Simulation summary

Crystal; Space group; Method; Magnetic moment [μB per atom]
ZrCo4Ga3; R-3m; DFT (r2SCAN); 0.00
Y7BiSe5; Cmcm; r²SCAN+rVV10; 0.06
KNaReCl6; P-31c; r²SCAN+rVV10; 0.00
Ba3YRu2O9; P6_3/mmc; DFT (r2SCAN); 0.00
BiCoRhO6; P312; r²SCAN+U; 0.15
RbAmCl6; C2/m; r²SCAN+rVV10; 0.00
MnRu6Si5; Cmmm; DFT (r2SCAN); 0.00
FePt9Al2; P4/mmm; DFT (r2SCAN); 0.00
Sr2CuPdO5; Cmc21; DFT (r2SCAN); 0.00
orthorhombic EuScO3; -; DFT (r2SCAN); 1.20
Sc2InPuO8; Cmmm; DFT (r2SCAN); 0.00
AgMnHF6; P1; r²SCAN+U; 0.33
CaNb4Se8; C2/m; DFT (r2SCAN); 0.00
Cs2RbNpCl6; P2_1/c; r²SCAN+rVV10; 0.40
PuBr2; P6_3mc; r²SCAN+rVV10; 2.00
CoRh8; I4/mmm; DFT (r2SCAN); 0.00
AgCrTe2; R3m; r²SCAN+rVV10; 0.00
Mn2N; P4_2/mnm; DFT (r2SCAN); 0.00
AgSeCl4; C2/c; r²SCAN+rVV10; 0.00
Ag2PdCr2S6; C2/m; DFT (r2SCAN); 0.00
Pb6AmF15; R3m; DFT (r2SCAN); 0.27
RuI2Cl2; Cmmm; r²SCAN+rVV10; 0.15
ScFeAl5; P4/mmm; DFT (r2SCAN); 0.00
Mn2Ni5As3; Cmc2_1; DFT (r2SCAN); 0.73